ωB97M-V/SMD//B3LYP-D4 gives the aqueous reaction of water with the SiGe model cluster SiH2(GeH3)-GeH3 that breaks the Si–Ge bond (direct mechanism in pure water, no adduct, 4 extra explicit H2O) (remark: this method missed its lab check) a relative Gibbs energy of the pre-reactive complex (25 °C, separated reactants as zero) of 22.0 kJ/mol, a free energy of activation for the first step (Si–O bond formation with Si–Ge bond scission and H transfer) measured from the separated reactants at 25 °C of 119.2 kJ/mol, a free energy at 25 °C of the bond-cleaved intermediate with a new group on the centre, relative to the isolated reactants of 96.8 kJ/mol, a free energy of the second transition state (2 hydrogen transfers) with respect to the isolated reactants at 25 °C of 105.9 kJ/mol and a Gibbs free energy of the product complex relative to the separated reactants at 25 °C of -27.8 kJ/mol.
ωB97M-V/C-PCM//B3LYP-D4 predicts that aqueous Ge–Ge bond scission in the Ge model cluster Ge(GeH3)(OH)2–GeH3 by HF (1 M etchant, +2 explicit H2O, direct reaction, no adduct formed) (remark: this method missed its lab check) has a relative Gibbs energy of the pre-reactive complex (25 °C, separated reactants as zero) of 16.7 kJ/mol, a ΔG(TS1) relative to reactants at infinite separation, Ge-F forms, Ge-Ge breaks, 2 H transfers, 25 °C of 149.8 kJ/mol, a free energy at 25 °C of the bond-cleaved intermediate with a new group on the centre, relative to the isolated reactants of 138.5 kJ/mol and a Gibbs free energy of the product complex relative to the separated reactants at 25 °C of 1.5 kJ/mol.
ωB97M-V/C-PCM//B3LYP-D4 predicts that the reaction in which aqueous acid, as H3O⁺, hydrolyzes the Sn–N bond of a Sn(OH)3-NHSn(OH)3 cluster mimicking an oxidized tin nitride surface (hydrolytic pathway, 1 M etchant, 3 added explicit waters) (remark: this method missed its lab check; includes the metal's uptake of water; the metal may hold too few waters; forms with a further bridge, which can be much lower, were left out) has a relative Gibbs energy of the pre-reactive complex (25 °C, separated reactants as zero) of -115.7 kJ/mol and a Gibbs free energy of the product complex relative to the separated reactants at 25 °C of -143.1 kJ/mol.
LC-ωPBE-D3(BJ)/SMD//B3LYP-D4 predicts that the wet-etch step in which aqueous OH⁻ breaks the Si-O bond of the SiO2 cluster model Si(OSiH3)F2-OSiH3 (associative pathway, 6 additional explicit waters, etchant concentration 1 mol/L) (remark: this method missed its lab check) has a relative Gibbs energy of the pre-reactive complex (25 °C, separated reactants as zero) of 32.6 kJ/mol, a Gibbs free energy of the first transition state (Si-O bond formation and H transfer) relative to the separated reactants at 25 °C of 42.4 kJ/mol, a G_rel of the 1st intermediate (adduct, T = 25 °C, referenced to separated reactants) of -51.7 kJ/mol, a ΔG_TS2 relative to the free reactants (Si-O bond forming, T = 25 °C) of -5.9 kJ/mol, a ΔG of the second intermediate vs. separated reactants (adduct, 25 °C) of -19.0 kJ/mol and a Gibbs energy ΔG of transition state 3 (involving 2 hydrogen transfers) at 25 °C referenced to the reactants at infinite separation of 12.3 kJ/mol.
r²SCAN-D4/SMD//B3LYP-D4 predicts that the aqueous cleavage of the Si-N bond of Si(NH2)2F-NHSiH3 (a cluster model of silicon nitride) by H3PO4 with H3O⁺ (3 further explicit waters, etchant at 1 mol/L, its parts already together, associative path) (remark: this method missed its lab check) has a relative Gibbs energy of the pre-reactive complex (25 °C, separated reactants as zero) of -12.4 kJ/mol, a G_rel of the 1st intermediate (adduct, T = 25 °C, referenced to separated reactants) of -41.6 kJ/mol, a free energy of the second transition state (3 hydrogen transfers) with respect to the isolated reactants at 25 °C of -46.6 kJ/mol, a ΔG of the second intermediate vs. separated reactants (adduct, 25 °C) of -78.3 kJ/mol, a ΔG(TS3, Si–O formation) vs. separated reactants at 25 °C of -29.3 kJ/mol and a free energy of adduct intermediate IM3 with respect to the isolated reactants at 25 °C of -79.3 kJ/mol.
ωB97M-V/C-PCM//B3LYP-D4 gives the aqueous etch step in which H2O, aided by the H2PO4⁻ ion, breaks the Si-O bond of the SiO2 model cluster Si(OSiH3)3-OH (associative pathway, 3 additional explicit waters, etchant concentration 1 mol/L) (remark: this method missed its lab check) a relative Gibbs energy of the pre-reactive complex (25 °C, separated reactants as zero) of 18.0 kJ/mol, a ΔG of TS1 for Si-O bond formation at 25 °C with respect to the separate reactants of 49.4 kJ/mol, a G_rel of the 1st intermediate (adduct, T = 25 °C, referenced to separated reactants) of 49.3 kJ/mol, a relative free energy of the second transition structure (H transfer) at 25 °C, with the sum of the isolated reactants set to zero of 52.3 kJ/mol, a ΔG of the second intermediate vs. separated reactants (adduct, 25 °C) of 46.9 kJ/mol and a free energy of adduct intermediate IM3 with respect to the isolated reactants at 25 °C of 50.2 kJ/mol.
r²SCAN-D4/SMD//B3LYP-D4 predicts that the reaction Ge(GeH3)(OH)2-GeH3 + H2O (Ge-Ge cleavage, aqueous, Ge cluster model) (direct mechanism in pure water, no adduct, 6 extra explicit H2O) (remark: this method missed its lab check) has a relative Gibbs energy of the pre-reactive complex (25 °C, separated reactants as zero) of 2.4 kJ/mol, a free energy of the first transition state (Ge–O bond formation, Ge–Ge bond breaking and hydrogen transfer) with respect to the isolated reactants at 25 °C of 116.3 kJ/mol, a free energy at 25 °C of the bond-cleaved intermediate with a new group on the centre, relative to the isolated reactants of 109.0 kJ/mol and a Gibbs free energy of the product complex relative to the separated reactants at 25 °C of 1.1 kJ/mol.
LC-ωPBE-D3(BJ)/SMD//B3LYP-D4 predicts that the aqueous cleavage of the Si-Si bond of SiH(OH)-SiH2 in the ring SiH(OH)(SiH2)5 (a cluster model of amorphous silicon) by water (direct mechanism in pure water, no adduct, 3 extra explicit H2O) (remark: this method missed its lab check) has a relative Gibbs energy of the pre-reactive complex (25 °C, separated reactants as zero) of 11.2 kJ/mol, a free energy of the first transition state (Si–O bond formation, Si–Si bond breaking and hydrogen transfer) with respect to the isolated reactants at 25 °C of 106.7 kJ/mol, a free energy at 25 °C of the bond-cleaved intermediate with a new group on the centre, relative to the isolated reactants of 92.9 kJ/mol, a free energy of the second transition state (2 hydrogen transfers) with respect to the isolated reactants at 25 °C of 90.3 kJ/mol and a Gibbs free energy of the product complex relative to the separated reactants at 25 °C of -64.7 kJ/mol.
LC-ωPBE-D3(BJ)/SMD//B3LYP-D4 predicts that the aqueous cleavage of the Si-O bond of Si(C(CH3)3)(OH)2-OSiH3 (a cluster model of a low-k film or a silane's monolayer) by water (helped by H3PO4) (associative pathway, 3 additional explicit waters, etchant concentration 1 mol/L) (remark: this method missed its lab check) has a relative Gibbs energy of the pre-reactive complex (25 °C, separated reactants as zero) of 8.6 kJ/mol, a free energy of the adduct intermediate relative to the isolated reactants at 25 °C of 116.4 kJ/mol and a Gibbs free energy of the product complex relative to the separated reactants at 25 °C of 35.4 kJ/mol.
ωB97M-V/SMD//B3LYP-D4 predicts that cleavage of the Si-C bond in Si(OH)3-C6H5 by aqueous OH⁻, a cluster model for as-deposited and plasma-treated low-k dielectrics (associative pathway, 3 additional explicit waters, etchant concentration 1 mol/L) (remark: this method missed its lab check) has a relative Gibbs energy of the pre-reactive complex (25 °C, separated reactants as zero) of -13.5 kJ/mol, a ΔG of TS1 for Si-O bond formation at 25 °C with respect to the separate reactants of 35.8 kJ/mol, a free energy of the adduct intermediate relative to the isolated reactants at 25 °C of 17.3 kJ/mol, a ΔG_TS2 relative to the free reactants (Si-C breaking with H transfer, T = 25 °C) of 102.1 kJ/mol and a Gibbs free energy of the product complex relative to the separated reactants at 25 °C of -113.0 kJ/mol.
ωB97M-V/SMD//B3LYP-D4 gives the Si–B scission in SiF3–BH3⁻ by OH⁻ in aqueous solution (cluster model for boron-doped Si) (associative pathway, 3 additional explicit waters, etchant concentration 1 mol/L) (remark: this method missed its lab check; continuum solvation is poor at so high a charge) a relative Gibbs energy of the pre-reactive complex (25 °C, separated reactants as zero) of 40.2 kJ/mol, a ΔG of TS1 for Si-O bond formation at 25 °C with respect to the separate reactants of 65.2 kJ/mol, a G_rel of the 1st intermediate (adduct, T = 25 °C, referenced to separated reactants) of 24.8 kJ/mol, a relative free energy of the second transition structure (H transfer) at 25 °C, with the sum of the isolated reactants set to zero of 114.9 kJ/mol, a ΔG of the second intermediate vs. separated reactants (adduct, 25 °C) of 17.5 kJ/mol and a ΔG(separated reactants → H-transfer TS3) at 25 °C of 19.3 kJ/mol.
LC-ωPBE-D3(BJ)/SMD//B3LYP-D4 gives the oxidation by CH3C(O)OOH(aq) of the Si-C bond of the Si(OH)2F-CH3 cluster, a model of low-k organosilicate (extra explicit H2O: 3, etchant: 1 mol/L, reaction type: multistep oxidation) (remark: this method missed its lab check) a relative Gibbs energy of the pre-reactive complex (25 °C, separated reactants as zero) of 18.6 kJ/mol, a free energy of the adduct intermediate relative to the isolated reactants at 25 °C of 63.8 kJ/mol, a Gibbs energy of the second transition state relative to the separated reactants (C-O forms, Si-C breaks and O-O breaks, 25 °C) of 175.4 kJ/mol and a Gibbs free energy of the product complex relative to the separated reactants at 25 °C of -316.1 kJ/mol.
ωB97M-V/SMD//B3LYP-D4 predicts that the aqueous reaction of water with the SiGe model cluster GeH2(SiH3)-SiH3 that breaks the Ge–Si bond (in water alone, 1 additional explicit solvent water, direct route with no adduct) (remark: this method missed its lab check) has a relative Gibbs energy of the pre-reactive complex (25 °C, separated reactants as zero) of 18.1 kJ/mol, a ΔG_TS vs. isolated reactants (Ge–O formation + Ge–Si scission + H transfer, T = 25 °C) of 207.6 kJ/mol and a Gibbs free energy of the product complex relative to the separated reactants at 25 °C of 26.7 kJ/mol.
PBE0-D3(BJ)/SMD//B3LYP-D4 predicts that aqueous-phase Ge–F scission of Ge(OH)3-F by HF (associative pathway, 3 additional explicit waters, etchant concentration 1 mol/L) (remark: this method missed its lab check) has a relative Gibbs energy of the pre-reactive complex (25 °C, separated reactants as zero) of 13.7 kJ/mol, a Gibbs free energy of the first transition state (Ge-F bond formation and H transfer) relative to the separated reactants at 25 °C of 25.4 kJ/mol, a free energy of the adduct intermediate relative to the isolated reactants at 25 °C of 3.2 kJ/mol, a ΔG(separated reactants → TS2) for Ge–F bond cleavage with transfer of hydrogen at 25 °C of 26.4 kJ/mol and a Gibbs free energy of the product complex relative to the separated reactants at 25 °C of 13.5 kJ/mol.
r²SCAN-D4/SMD//B3LYP-D4 gives the Si–C bond-breaking reaction of SiF3-CH2SiH3 (a cluster modeling SiC or SiCO) with NH2O⁻ in water (associative pathway, 3 additional explicit waters, etchant concentration 1 mol/L) (remark: this method missed its lab check) a relative Gibbs energy of the pre-reactive complex (25 °C, separated reactants as zero) of 25.6 kJ/mol, a G_rel of the 1st intermediate (adduct, T = 25 °C, referenced to separated reactants) of -45.7 kJ/mol, a ΔG_TS2 relative to the free reactants (Si-O bond forming, T = 25 °C) of -6.0 kJ/mol, a ΔG of the second intermediate vs. separated reactants (adduct, 25 °C) of -16.5 kJ/mol, a Gibbs energy ΔG of transition state 3 (involving 3 hydrogen transfers) at 25 °C referenced to the reactants at infinite separation of 10.4 kJ/mol and a free energy of adduct intermediate IM3 with respect to the isolated reactants at 25 °C of -13.4 kJ/mol.
ωB97M-V/C-PCM//B3LYP-D4 predicts that the aqueous cleavage of the Si-O bond of Si(NH2)3-OSiH3 (a cluster model of silicon oxynitride) by HO2⁻ (keeping its O-O bond) (associative pathway, 3 additional explicit waters, etchant concentration 1 mol/L) (remark: this method missed its lab check) has a relative Gibbs energy of the pre-reactive complex (25 °C, separated reactants as zero) of 24.7 kJ/mol, a Gibbs free energy of the first transition state (Si-O bond formation and H transfer) relative to the separated reactants at 25 °C of 64.1 kJ/mol, a G_rel of the 1st intermediate (adduct, T = 25 °C, referenced to separated reactants) of 20.4 kJ/mol, a relative free energy of the second transition structure (H transfer) at 25 °C, with the sum of the isolated reactants set to zero of 26.7 kJ/mol, a ΔG of the second intermediate vs. separated reactants (adduct, 25 °C) of -7.5 kJ/mol and a ΔG(TS3, Si–O formation) vs. separated reactants at 25 °C of 55.5 kJ/mol.